First-principles data

[HSE06 on r2SCAN geometries] amorphous multicomponent oxide with In, Ga and Zn cations in a mole ratio of 1:1:4, O atom (bonded to 2 In and 2 Zn; 3.37 Å from the defect) at an O vacancy holding one H (charge +1; as H on metal; the missing O was bonded to 2 In and 2 Zn; nearest metals In at 1.9 Å, Zn at 2.0 Å, Zn at 2.2 Å, In at 3.0 Å and Ga at 3.0 Å) (remark: such values missed their lab check; a learned potential made the glass): quadrupole coupling C_Q of ¹⁷O = 2.59 MHz
[one-shot HSE06 on r2SCAN+rVV10 orbitals and geometries] freestanding Hf0.5Zr0.5O2 membrane with (010) faces and 6 cation layers, derived from the centrosymmetric Pbcn polymorph, indices in the a, b, c = 4.9, 5.7, 5.2 Å setting, Hf/Zr alternating plane by plane, adsorbate-free (remark: not checked against measurements; it may have no barrier to the lower form; only metastable): surface energy (mean of both faces) = 1.33 J/m², energy relative to the bulk monoclinic (P21/c) phase = 438.3 meV per cation
[DFT (r2SCAN)] amorphous Ga-Zn oxide (Ga:Zn = 1:5), Zn atom (bonded to 3 O and 1 H; to 4 O without the defect; 1.68 Å from the defect) at an O vacancy holding one H (charge +1; as H on metal; the missing O was bonded to 1 Ga and 2 Zn; nearest metals Zn at 1.7 Å, Zn at 1.9 Å, Ga at 2.4 Å, Zn at 2.8 Å and Zn at 2.8 Å) (remark: not checked against measurements; a learned potential made the glass; without the cell's charged background, about 0.2 eV higher per unit of positive charge; with the core hole its sign may differ): initial-state Zn 1s binding-energy shift (relative to its element's mean in the defect-free film) = 0.93 eV, initial-state Zn 1s binding-energy shift (relative to the same atom without the defect) = 0.81 eV
[DFT (r2SCAN)] amorphous multicomponent oxide with In, Ga and Zn cations in a mole ratio of 3:2:1, In atom (bonded to 4 O; 3.84 Å from the defect) at interstitial H (charge -1; as H on metal; nearest metals In at 1.8 Å, In at 2.2 Å, Ga at 3.0 Å, Zn at 3.6 Å and In at 3.7 Å) (remark: not checked against measurements; a learned potential made the glass; usually not the lowest form at this charge; includes a lasting rearrangement of the glass; without the cell's charged background, about 0.2 eV higher per unit of positive charge; with the core hole its sign may differ): initial-state In 1s binding-energy shift (relative to its element's mean in the defect-free film) = 0.21 eV, initial-state In 1s binding-energy shift (relative to the same atom without the defect) = 0.06 eV
[r2SCAN + T-matrix and Boltzmann transport] β-Si3N4 in P63/m, Hf substituting for Si (HfSi), charge state -2, free-carrier scattering neglected, defect concentration 1 × 10²⁰ cm⁻³, directionally averaged (remark: this method missed its lab check on dopants that give free carriers; the defect's scattering is probably a little low; this method makes the pure crystal's conductivity far too high): lattice thermal conductivity at 300 K (free paths limited by boundaries to 20 nm) = 14.2 W/(m K), lattice thermal conductivity at 300 K (free paths limited by boundaries to 100 nm) = 21.9 W/(m K), lattice thermal conductivity at 300 K (free paths limited by boundaries to 1000 nm) = 30.1 W/(m K)
[PBEsol on rescaled r2SCAN geometries] TiN in Fm-3m, cleavage through a sheet of Sc on Ti sites in the (100) plane, 2.79 Sc per nm² or 1 per 4 primitive cells of the plane, neutral cell, cut between atomic planes 2.12 Å apart, with Ti and N outermost on both sides (remark: not checked against measurements): change in the rigid work of separation per Sc atom (from the pure crystal's) = -0.41 eV, peak traction (in rigid separation, estimated at r2SCAN's peak opening) = 31.5 GPa, relative change in the peak traction (from the pure crystal's, estimated at r2SCAN's peak opening) = -6.0 %
[DD-r2SCAN] α-quartz SiO2, Mg–Cu defect pair (Mg_Si–Cu_i), ground-state structure at each charge state q (remark: not checked against measurements): relaxation volume (charge -1, Fermi level at the valence band top) = 29.9 Å³, relaxation volume (charge -1, Fermi level at the conduction band bottom) = 9.2 Å³, slope of the formation energy with tensile biaxial strain in the (001) plane (charge -1, Fermi level at the valence band top) = -153 meV/%, slope of the formation energy with tensile strain under uniaxial stress along [100] (charge -1, Fermi level at the valence band top, minimum over orientations) = -97 meV/%, slope of the formation energy with tensile strain under uniaxial stress along [100] (charge -1, Fermi level at the valence band top, maximum over orientations) = -15 meV/%
[r2SCAN on r2SCAN+rVV10 geometries] germanium (100) surface in the 2×1 reconstruction with one hydrogen atom bonded to each dimer atom, surface Ge atom (bonded to 3 Ge, and to Al of the adsorbate; 0.1 Å above the adsorbate-free surface's top heavy atom) beside the adsorbed product of the step Ge-H* + AlMe3 → Ge-AlMe2* + CH4, surface coverage 0.78 nm⁻² (remark: the product may have lower forms): Bader charge of Ge (ground state) = -0.56 e, Bader charge of Ge (with the core hole, counting its charge) = -0.78 e